DFT results

* HfGeSi (Cmcm): r2SCAN meta-GGA Hf 5d PDOS at E$_{F}$ (states/eV/Hf atom) 0.35, Ge 4s PDOS at E$_{F}$ (states/eV/Ge atom) 0.008, Ge 4p PDOS at E$_{F}$ (states/eV/Ge atom) 0.12, Si 3p PDOS at E$_{F}$ (states/eV/Si atom) 0.15
* YCu$_{3}$ (Pmmn): r2SCAN meta-GGA Y 4d PDOS at E$_{F}$ (states/eV/Y atom) 1.16, Cu 3d PDOS at E$_{F}$ (states/eV/Cu atom) 0.12
* SrPt$_{4}$In (F$\bar{4}$3m): r2SCAN meta-GGA Sr 4d PDOS at E$_{F}$ (states/eV/Sr atom) 0.092, Pt 5d PDOS at E$_{F}$ (states/eV/Pt atom) 0.33, In 5s PDOS at E$_{F}$ (states/eV/In atom) 0.067, In 5p PDOS at E$_{F}$ (states/eV/In atom) 0.12
* ordered Rb1.5Li0.5USe3 (C2/m): r2SCAN+rVV10 U 6d PDOS at E$_{F}$ (states/eV/U atom) 0.057, U 5f PDOS at E$_{F}$ (states/eV/U atom) 0.95, Se 4p PDOS at E$_{F}$ (states/eV/Se atom) 0.045
* Sc2Co2Ni15 (R-3m): r2SCAN meta-GGA Sc 3d PDOS at E$_{F}$ (states/eV/Sc atom) 0.32, Co 3d PDOS at E$_{F}$ (states/eV/Co atom) 1.18, Ni 3d PDOS at E$_{F}$ (states/eV/Ni atom) 0.90
* Mg$_{3}$PdBi (P2$_{1}$/m): r2SCAN meta-GGA Pd 4d PDOS at E$_{F}$ (states/eV/Pd atom) 0.098, Bi 6s PDOS at E$_{F}$ (states/eV/Bi atom) 0.015, Bi 6p PDOS at E$_{F}$ (states/eV/Bi atom) 0.44
* V$_{5}$Mo (Cmmm): r2SCAN meta-GGA V 3d PDOS at E$_{F}$ (states/eV/V atom) 1.32, Mo 4d PDOS at E$_{F}$ (states/eV/Mo atom) 0.44
* Ca4Pt2N (I4/mmm): r2SCAN meta-GGA Ca 3d PDOS at E$_{F}$ (states/eV/Ca atom) 0.32, Pt 5d PDOS at E$_{F}$ (states/eV/Pt atom) 0.091, N 2p PDOS at E$_{F}$ (states/eV/N atom) 0.22
* In$_{5}$Al (I4/mcm): r2SCAN meta-GGA In 5s PDOS at E$_{F}$ (states/eV/In atom) 0.13, In 5p PDOS at E$_{F}$ (states/eV/In atom) 0.32, Al 3p PDOS at E$_{F}$ (states/eV/Al atom) 0.23
* Ti3In2Al (P4/mmm): r2SCAN meta-GGA Ti 3d PDOS at E$_{F}$ (states/eV/Ti atom) 0.90, In 5s PDOS at E$_{F}$ (states/eV/In atom) 0.009, In 5p PDOS at E$_{F}$ (states/eV/In atom) 0.10, Al 3p PDOS at E$_{F}$ (states/eV/Al atom) 0.11
* ordered UGa$_{1.5}$Al$_{0.5}$ (P6$_{3}$/mmc): r2SCAN meta-GGA U 6d PDOS at E$_{F}$ (states/eV/U atom) 0.26, U 5f PDOS at E$_{F}$ (states/eV/U atom) 0.69, Ga 4s PDOS at E$_{F}$ (states/eV/Ga atom) 0.017, Ga 4p PDOS at E$_{F}$ (states/eV/Ga atom) 0.079, Al 3p PDOS at E$_{F}$ (states/eV/Al atom) 0.083
* CrFeNi$_{2}$ (I$\bar{4}$m2): r2SCAN meta-GGA Cr 3d PDOS at E$_{F}$ (states/eV/Cr atom) 0.72, Fe 3d PDOS at E$_{F}$ (states/eV/Fe atom) 0.35, Ni 3d PDOS at E$_{F}$ (states/eV/Ni atom) 0.74